DFT results

r2SCAN on r2SCAN+rVV10 geometries gives a Cl atom (in Cl2MoO2; bonded to Mo; one of 2 alike) of reacted MoO2Cl2 (turned into Cl2FMoO2 (with F from the slab, on F and Ti)) on fluorinated anatase TiO2(101) slab with F densities of 5.2 nm⁻² (terminal) and 5.2 nm⁻² (bridging) (0.86 nm⁻² coverage) (remark: other products may be lower) a ground-state partial charge on Cl from Bader analysis of -0.39 e, a Q_Bader of Cl (final state, incl. core-hole charge) of 0.14 e, a number of electrons gained by the adsorbate on core-hole formation from Bader analysis, which overestimates the charge transfer of 0.25 and a peak-to-peak variation of the initial-state chlorine 2p3/2 shift among like atoms of 0.10 eV.